Within RPA@PBEsol//r²SCAN+rVV10, H2S on bare, buckled-dimer Si0.5Ge0.5(100) with p(2×2) periodicity (non-dissociative adsorption, θ = 0.82 nm⁻²) (remark: this method missed its lab check; one random arrangement of the alloy; at best metastable, as a reacted form is lower in r2SCAN+rVV10) is found to have an electronic adsorption energy ΔE_ads, exothermic negative of -0.78 eV.